gaseous ZrCl2(NEtMe), name: dichloro(ethylmethylamido)zirconium
functional: G0W0@ωB97X-D3(BJ)//ωB97X-D3(BJ)
remark: not checked against measurements
EB of occupied level 19 (numbered from the HOMO, degenerate levels grouped): 27.8 eV
EB of occupied level 20 (numbered from the HOMO, degenerate levels grouped): 36.8 eV
EB of occupied level 21 (numbered from the HOMO, degenerate levels grouped): 37.4 eV